Computed values

Calculations on Gd3In5O12 [Ia-3d] with r²SCAN yield a gain of a spin spiral over the lowest collinear order of 0.0 meV per magnetic atom, an angle from collinear of the spiral's nearest spins that turn of 0.00 ° and a twist of the spin spiral of 0 ° per nm.
With r²SCAN, we obtain for RuMnSi [P-62m, no. 189] a gain of a spin spiral over the lowest collinear order of 0.0 meV per magnetic atom, a twist of the spin spiral of 0 ° per nm, an angle from collinear of the spiral's nearest spins that turn of 0.00 ° and a share of a twist's cost that competing couplings take away of 45 %.
With r2SCAN+U, we obtain for Mg4W2O9 [C2/c] a gain of a spin spiral over the lowest collinear order of 0.0 meV per magnetic atom, an angle from collinear of the spiral's nearest spins that turn of 0.00 ° and a twist of the spin spiral of 0 ° per nm.
Calculations on Ir₂Ba₃O₉ [R-3c, no. 167] with r²SCAN yield a gain of a spin spiral over the lowest collinear order of 0.0 meV per magnetic atom, an angle from collinear of the spiral's nearest spins that turn of 0.00 ° and a twist of the spin spiral of 0 ° per nm.
Calculations on Al₃FeCu₄O₈ [R-3m, no. 166] with r2SCAN+U yield a gain of a spin spiral over the lowest collinear order of 1.1 meV per magnetic atom, a period of the spin spiral of 18 Å, an angle from collinear of the spiral's nearest spins that turn of 64 ° and a twist of the spin spiral of 200 ° per nm.
With r²SCAN, we obtain for MnGeO₄ [P2/c, no. 13] a gain of a spin spiral over the lowest collinear order of 0.0 meV per magnetic atom, a share of a twist's cost that competing couplings take away of 15 %, an angle from collinear of the spiral's nearest spins that turn of 0.00 ° and a twist of the spin spiral of 0 ° per nm.
Calculations on RuScNi₂O₆ [R3, no. 146] with r2SCAN+U yield a gain of a spin spiral over the lowest collinear order of 0.2 meV per magnetic atom.
Calculations on Mo₂ScFeMg₂O₈ [Pmma, no. 51] with r2SCAN+U yield a gain of a spin spiral over the lowest collinear order of 0.7 meV per magnetic atom, a twist of the spin spiral of 98 ° per nm, a period of the spin spiral of 37 Å and an angle from collinear of the spiral's nearest spins that turn of 57 °.
Calculations on AlCo₃Mn₂ [P6₃/mmc, no. 194] with r²SCAN yield a gain of a spin spiral over the lowest collinear order of 0.0 meV per magnetic atom, a twist of the spin spiral of 0 ° per nm, an angle from collinear of the spiral's nearest spins that turn of 0.00 ° and a share of a twist's cost that competing couplings take away of 5 %.
With r2SCAN+U, we obtain for AlFeCu₂O₄ [R-3m, no. 166] a gain of a spin spiral over the lowest collinear order of 0.4 meV per magnetic atom.
Calculations on Mn₆CdLi₇Se₇Br₇ [P3, no. 143] with r2SCAN+U+rVV10 yield a gain of a spin spiral over the lowest collinear order of 2.2 meV per magnetic atom and an angle from collinear of the spiral's nearest spins that turn of 89 °.
With r2SCAN+U, we obtain for Ni₃Zn₃Cd₂Mg₁₃O₂₁ [Cm, no. 8] a gain of a spin spiral over the lowest collinear order of 1.0 meV per magnetic atom, a twist of the spin spiral of 245 ° per nm, a period of the spin spiral of 15 Å and an angle from collinear of the spiral's nearest spins that turn of 76 °.
With r2SCAN+U, we obtain for Rh₂FeCuO₅ [P6₃/mmc, no. 194] a gain of a spin spiral over the lowest collinear order of 18.0 meV per magnetic atom, a period of the spin spiral of 5 Å, an angle from collinear of the spiral's nearest spins that turn of 60 ° and a twist of the spin spiral of 755 ° per nm.
Calculations on In₄Fe₃CoO₁₂ [P6₃/mmc, no. 194] with r2SCAN+U yield a gain of a spin spiral over the lowest collinear order of 10.9 meV per magnetic atom, a twist of the spin spiral of 359 ° per nm, a period of the spin spiral of 10 Å and an angle from collinear of the spiral's nearest spins that turn of 61 °.
Calculations on FeCoIr2 [I-4m2] with r²SCAN yield a gain of a spin spiral over the lowest collinear order of 0.0 meV per magnetic atom, a twist of the spin spiral of 0 ° per nm, an angle from collinear of the spiral's nearest spins that turn of 0.00 ° and a share of a twist's cost that competing couplings take away of 60 %.
Calculations on NiMg₃O₄ [Pm-3m, no. 221] with r2SCAN+U yield a gain of a spin spiral over the lowest collinear order of 0.0 meV per magnetic atom, a share of a twist's cost that competing couplings take away of 15 %, an angle from collinear of the spiral's nearest spins that turn of 0.00 ° and a twist of the spin spiral of 0 ° per nm.